monoanion [B(H3SiO4)(OH)3]⁻ in water solution, tetrahedral, singlet, ligand bound by 1 O, protonated at O ×3; ligand, in any protonation state: silicate by B3LYP-D4/C-PCM with 12 explicit outer waters => ⟨r(B–O_lig)⟩ 1.476 Å, average B–OH bond length 1.480 Å, number of H-bonds donated to outer-shell waters 5, number of solute–outer water hydrogen bonds with the solute as acceptor 6
[B(HO2)(OH)2] species in an aqueous medium, trigonal planar, singlet, ligand bound by 1 O, protonated at O; ligand, in any protonation state: peroxide by B3LYP-D4/C-PCM with 12 explicit outer waters => ⟨r(B–O_lig)⟩ 1.395 Å, average B–OH bond length 1.359 Å, number of H-bonds donated to outer-shell waters 3, number of solute–outer water hydrogen bonds with the solute as acceptor 2